Calculated properties

Calculations on Al1 Ti1 V4 [Cmmm, no. 65] with r²SCAN yield a formation energy from the elements of -0.13 eV per atom.